Computed values

Calculations on Cmcm ZrGe2(010)/Fm-3m ErAs(100) with r2SCAN+rVV10 yield a shortest film–substrate distance of 2.66 Å.
Calculations on Pm-3m ScPd3(100)/Fd-3m Si(100) with r2SCAN+rVV10 yield a shortest film–substrate distance of 2.37 Å and an interface dipole of -0.396 eV.
With r2SCAN+rVV10, we obtain for Fm-3m Th(100)/Fm-3m SrO(100), coincidence cell 2 a shortest film–substrate distance of 2.56 Å and an interface dipole of 2.87 eV.
Calculations on Fm-3m BaF2(110)/R3c BiAlO3(11-20) with r2SCAN+rVV10 yield a shortest film–substrate distance of 2.14 Å.
With r2SCAN+rVV10, we obtain for I4/mcm Nb5Si3(100)/Fm-3m MgS(100) a shortest film–substrate distance of 2.43 Å and an interface dipole of 0.482 eV.
Calculations on P-3m1 PtSe2(0001)/F-43m BeTe(110) with r2SCAN+rVV10 yield a shortest film–substrate distance of 3.65 Å and an interface dipole of 0.290 eV.
With r2SCAN+rVV10, we obtain for P4/nmm BiOCl(001)/Fd-3m ZnAl2O4(100) a shortest film–substrate distance of 2.35 Å and an interface dipole of -0.586 eV.
With r2SCAN+rVV10, we obtain for P6422 TaSi2(0001)/Fm-3m CaS(100) a shortest film–substrate distance of 2.63 Å and an interface dipole of 1.32 eV.